Calculated properties

r²SCAN predicts that Ca3Al [P-6m2] has an electronic density of states near the Fermi level (within about 0.2 eV) of 1.050 states/eV per atom, a mean Fermi speed of 3.220 10⁵ m/s, a free-carrier plasma energy averaged over all directions of 4.028 eV, an in-plane Drude plasma frequency of 4.393 eV, a Drude plasma energy ħω_p along the c axis of 3.173 eV and a (ρλ)_avg over directions of 15.58 10⁻¹⁶ Ω m². HSE gives Mo3Se2Te4 [P3m1] (remark: doubtful: it includes the strain energy of another functional's geometry) a formation energy from the elements of -0.44 eV per atom. r²SCAN gives GaNbO4 (gallium niobate) [F-43m] (+1.5% uniaxial deformation along [110]) (remark: without LO-TO splitting) a highest-frequency Γ mode without LO–TO splitting of 1027 cm-1. GGA-PBEsol gives WAu3 [Pmmm] a frequency of the lowest Γ-point optical mode (negative values denote imaginary frequencies) of 56.19 cm-1. GGA-PBEsol predicts that TiCd2 [P6/mmm] has a longitudinal sound speed in the polycrystalline material of 4.448 km s⁻¹, a transverse sound velocity vt of the polycrystalline aggregate of 2.427 km s⁻¹ and a θD from the mean sound velocity of 302.6 K. GGA-PBEsol predicts that Sc2AlN3 [Immm] (at p = 6 GPa) has a calculated band gap of 0.36 eV. GGA-PBEsol predicts that ordered Sn0.25Si0.75 [Imm2] (-1.6% uniaxial deformation along [001]) has an E_strained − E_unstrained of 2.230 meV/atom and a σ (uniaxial, tension positive) of -1.908 GPa. r²SCAN+D3(BJ) predicts that B2PAs [I-42d] has a V/N of 12.5 Å^3/atom.